{"compound": "tetragonal SrHfO3", "space_group": "I4/mcm", "system": "+1.5% biaxial strain in the (110) plane", "method": "PET-OMat-S (machine-learned potential)", "strain energy [meV/atom]": 6.906, "⟨σ_∥⟩ (tension positive) [GPa]": 5.162}